Computed values

A neutral Hf self-interstitial in Zr2Hf2S7Se in P3m1 (48-atom simulation cell) was studied in r2SCAN+D3(BJ) (remark: doubtful), where its net spin magnetization integrated over the cell equals 0.444 μ_B and its maximum spin magnetic moment on a single atom equals 0.040 μ_B.
Sb substituting for Te in K2PtTe2 in C2/m (1 in 14) was studied in mBEEF, where its net spin magnetization integrated over the cell equals 1 μ_B and its maximum spin magnetic moment on a single atom equals 0.217 μ_B.
the Mg-Zr-Au compound Mg3ZrAu2 in Pmc21 was studied in HLE17, where its density of states within about 0.4 eV of the Fermi energy equals 0.539 states/eV per atom.
hafnium tantalum carbide (Hf5Ta2C7) in P-1 was studied in r2SCAN+SOC, where its density of states within about 0.4 eV of the Fermi energy equals 0.192 states/eV per atom.
Within r²SCAN, titanium palladium antimonide (Ti3Pd4Sb4) in I-42m is found to have a conduction-band effective mass of 1.25 m_0.
Within PBEsol, a neutral Hf-on-Pt antisite (site 1 of 5) in Sc-Hf-Pt compound ScHf3Pt12 in P4/mmm (32-atom simulation cell) is found to have a density of states within about 0.4 eV of the Fermi energy of 0.282 states/eV per atom.
ZrMoGe in Pnma was studied in SCAN+rVV10, where its density of states within about 0.4 eV of the Fermi energy equals 0.437 states/eV per atom.
CsNa2TaSe3S in Cm was studied in WC (remark: doubtful: it includes the strain energy of another functional's geometry), where its energy of mixing ΔE_mix (reference states: CsNa2TaS4 and CsNa2TaSe4, both in space group I-42m) equals -1.347 meV/atom.
scandium copper gallium silicide (ScCu5Ga6Si) in P1 (middle dopant–dopant configuration) was studied in HSE06 (remark: doubtful: it includes the strain energy of another functional's geometry), where its energy change ΔE on forming the pair from isolated defects equals -0.028 eV.
Within r²SCAN, a neutral P vacancy in Ac2PH2Br in P-3m1 (24-atom cell) is found to have a calculated largest eigenvalue gap in the neighborhood of the Fermi level of 1.083 eV and a calculated energy of the lowest unoccupied state relative to the highest occupied state of 0.000 eV.
Within r²SCAN, a neutral Hf vacancy in Hf-Ti-Sn compound HfTi6Sn4 in R-3m (44-atom simulation cell) is found to have a largest displacement magnitude among host-lattice atoms of 0.409 Å.
The (110) surface of NbRuNiAl in F-43m (6.4 Å film) was studied in PBEsol, where its work function Φ equals 4.44 eV.
A sheet of Pt4HfS4Se6 in Cm (layer count 1) was studied in rVV10, where its electron affinity equals 4.93 eV.
Within r²SCAN, a neutral Zr vacancy (next to 1 Hf, 12 Zn and 3 Zr) in Hf-Zr-Zn compound HfZr3Zn8 in P3m1 (36-atom simulation cell) is found to have a mean outward displacement of first-shell atoms from the defect site of -0.022 Å and a largest displacement magnitude among host-lattice atoms of 0.291 Å.
Within PBEsol, a neutral O interstitial in UB2 in P6/mmm (36-atom cell) is found to have a density of states within about 0.4 eV of the Fermi energy of 0.968 states/eV per atom.
Within SOGGA, a sheet of ZrSn3Se8 in P2/m (2 layers) is found to have an electron affinity of 5.73 eV.